Calculated properties

- Ag3O2(CO3)2 (P21/c): PBEsol+U (remark: without LO-TO splitting) highest phonon wavenumber at q = 0 (without LO–TO splitting) 1493 cm^-1
- Sr2PdSn2O8 (C2/m): DFT-r2SCAN (remark: without LO-TO splitting) highest phonon wavenumber at q = 0 (without LO–TO splitting) 609 cm^-1
- WMo3Se4S4 (P3m1): r2SCAN+rVV10 (remark: without LO-TO splitting) highest phonon wavenumber at q = 0 (without LO–TO splitting) 462 cm^-1
- GaCr(BO3)2 (R-3): r2SCAN+U (remark: without LO-TO splitting) highest phonon wavenumber at q = 0 (without LO–TO splitting) 1257 cm^-1
- Bi2Ge2Te5 (R3m): r2SCAN+rVV10 (remark: without LO-TO splitting) highest phonon wavenumber at q = 0 (without LO–TO splitting) 182 cm^-1
- BaW2TeO9 (P21): DFT-r2SCAN (remark: without LO-TO splitting) highest phonon wavenumber at q = 0 (without LO–TO splitting) 951 cm^-1
- phosphoryl nitride (I212121): DFT-r2SCAN (remark: without LO-TO splitting) highest phonon wavenumber at q = 0 (without LO–TO splitting) 1283 cm^-1
- RbSmTe2 (R-3m): r2SCAN+rVV10 (remark: without LO-TO splitting) highest phonon wavenumber at q = 0 (without LO–TO splitting) 147 cm^-1